copper manganese oxide (CuMn2O4) [No. 74]
functional: DFT-HSE06
bandgap calculated with the HSE06 hybrid functional: 0.27 eV

V2LiO4 spinel
functional: DFT-HSE06
bandgap calculated with the HSE06 hybrid functional: 0.50 eV

K4NiO4 [P42/nmc]
functional: DFT-HSE06
bandgap calculated with the HSE06 hybrid functional: 1.92 eV

MnOF [No. 92]
functional: DFT-HSE06
bandgap calculated with the HSE06 hybrid functional: 2.12 eV

scheelite-type CrGdO4
functional: DFT-HSE06
bandgap calculated with the HSE06 hybrid functional: 1.89 eV

Ag2XeF6 [No. 64]
functional: DFT-HSE06
bandgap calculated with the HSE06 hybrid functional: 2.67 eV

sodium silver fluoride (Na5Ag2F8) [No. 71]
functional: DFT-HSE06
bandgap calculated with the HSE06 hybrid functional: 0.72 eV

manganese iron chromium oxide (MnFeCrO4) [No. 74]
functional: DFT-HSE06
bandgap calculated with the HSE06 hybrid functional: 1.90 eV